Simulation summary

SbPO$_{4}$ (space group Cmcm, No. 63) | QSGW | calculated electronic band gap 6.6 eV
Ba$_{2}$Zn$_{2}$SiSn (space group P-6m2, No. 187) | r2SCAN (remark: doubtful) | basal-plane ρ$_{e}$-ph at 300 K 46.04 micro-ohm cm | ρ$_{ph}$(300 K) along c 148.2 micro-ohm cm | total EPC strength λ 0.212 | electronic mean free path at T = 300 K 9.650 nm
BaCu2O2 (space group I41/amd), at 9 GPa | HSE06 | calculated electronic band gap 2.8 eV
MoRuIrO6 (space group P3m1), +1% biaxial strain in the (0001) plane, other dimensions held | PBEsol (remark: without LO-TO splitting) | highest optical phonon frequency at Γ 589 1/cm
tialite (Al$_{2}$TiO$_{5}$) | SevenNet-l3i5 (machine-learned potential) | cell volume per atom 10 Å³/atom
SnSiGe$_{5}$C (space group Cm, No. 8) | HSE06 | calculated electronic band gap 0.0 eV
Rb$_{3}$LuCl$_{6}$ (space group R-3, No. 148) | PBEsol | average ε$_{∞}$ 2.526 | isotropically averaged refractive index n(λ → ∞) 1.589 | n$_{e}$ − n$_{o}$ 0.010
NbRhNi (space group P6$_{3}$/mmc, No. 194) | PBEsol | K$_{0}$ 250 GPa
CsBrF (space group I4/mmm, No. 139) | r2SCAN | cell volume per atom 31 Å³/atom
Pd5InSb (space group P4/mmm) | PET-OMat-S (machine-learned potential) | K$_{0}$ 132 GPa
Ta3W (space group Immm) | TM | density of states within about 0.2 eV of the Fermi energy 0.927 states/eV per atom | average band velocity magnitude at E$_{F}$ 5.043 10⁵ m/s
BaAg2Sn2 (space group I4/mmm), +1.5% biaxial strain in the (100) plane | PBEsol+SOC | density of states within about 0.2 eV of the Fermi energy 0.370 states/eV per atom
YTeBr (space group P4/nmm, No. 129) | MS2 | calculated electronic band gap 1.0 eV
NaLiSc$_{2}$Te$_{4}$ (space group I-4, No. 82) | PBEsol | K$_{0}$ 22 GPa
Pd$_{7}$Sb (space group Fm-3m, No. 225) | PBEsol | electron-phonon resistivity at 300 K 36 micro-ohm cm
WMnFeAl (space group F-43m, No. 216) | BEEF-vdW | formation energy -0.3 eV/atom
Zr$_{2}$PdAl$_{3}$ (space group R-3m, No. 166), +3% uniaxial strain along [1-100] | r2SCAN | average Poisson strain -0.623 %
Ac2SeSBr2 (space group P-4m2), +1% biaxial strain in the (001) plane | r2SCAN+D3(BJ) | low-frequency dielectric constant 12
BaSI (space group Immm) | r2SCAN | calculated smallest valence-to-conduction band gap at the same k-point 2.709 eV
Rb$_{2}$NaTlI$_{4}$ (space group P2/m, No. 10) | LDA | formation energy -1.5 eV/atom
InGa$_{4}$As$_{4}$P (space group Imm2, No. 44) | PET-MAD-S 1.6 (machine-learned potential) | lowest ω$_{opt}$(Γ) (< 0 if imaginary) 51.71 1/cm | lattice thermal conductivity at 300 K, averaged over x, y and z 17.35 W m-1 K-1 | orientation-averaged phonon thermal conductivity at 300 K for isotopically pure material 17.55 W m-1 K-1
V$_{2}$MoCr (space group Fm-3m, No. 225) | MACE-MPA-0 (machine-learned potential) | Hill-averaged shear modulus G$_{H}$ 67.72 GPa | aggregate Young's modulus Y (VRH) 186.1 GPa | elastic tensor component C$_{11}$ 420.8 GPa | elastic tensor component C$_{12}$ 159.2 GPa | elastic tensor component C$_{44}$ 42.15 GPa | Hill-averaged Poisson ratio 0.374
Ga$_{2}$AlN$_{2}$P (space group P3m1, No. 156), -2% biaxial strain in the (11-20) plane | HSEsol | density of states within about 0.2 eV of the Fermi energy 0.032 states/eV per atom
MgHgZn$_{2}$S$_{4}$ (space group P3m1, No. 156) | HSE06 | calculated smallest valence-to-conduction band gap at the same k-point 2.029 eV